Computed values

With PBEsol, we obtain for monoclinic Ag3Hg2 (C2/m) a cell parameter a of 9.317 Å, a lattice constant b of 4.107 Å, a cell parameter along the c axis of 6.658 Å, a mass per unit volume of 13.16 g/cm^3, a ⟨d_NN⟩ of 2.894 Å and a cell angle beta (conventional cell) of 134.1 deg. In experiments on Ag1.2Hg0.8 (alloy, paraschachnerite, Cmcm), the density is 12.98 g/cm³ (calculated from X-ray cell).